Computed values

Crystal	Theory	Remark	Result
ErSi on Si(111), with segregated Ge	r²SCAN	-	interfacial energy 0.87 J/m^2
Sr(001) on top of Al-terminated Ti₂AlN(0001) (211 MAX type)	r2SCAN+rVV10	-	work of separation W_sep 1.29 J/m^2; effective work of adhesion min(W_sep, 2γ_metal) 0.84 J/m^2; contact angle 0 degrees; interface distance d_int 2.69 Å
ScP on AlGaN2(0001)	r2SCAN with HSE06 band edges	this method failed its lab check	n-SBH 2.74 eV; p-SBH 1.44 eV
P-3m1 Mg3Nb6O11(0001) on P63mc AlN(10-10)	r2SCAN+rVV10 with HSE06 band edges	-	valence band offset ΔEv (positive if lower in AlN) 1.23 eV; conduction band offset ΔEc (positive if lower in AlN) -3.23 eV